Simulation summary

Cs1 K1 Se2 (Pmc2_1) by HSE -> calculated Eg 2.18 eV
Br5 S3 Sb3 Sr1 (P1) by r²SCAN+rVV10 -> formation enthalpy -0.93 eV atom⁻¹
Ag1 Ba3 F48 P8 (F222) by r²SCAN (remark: the magnetic order is undecided) -> site magnetic moment (max.) 0.59 μ_B, magnetization 0.01 T, energy of the lowest non-ferromagnetic order relative to the ferromagnetic state 0.0 meV per magnetic atom
Y2Te2S (R-3m) by HSE -> calculated Eg 0.87 eV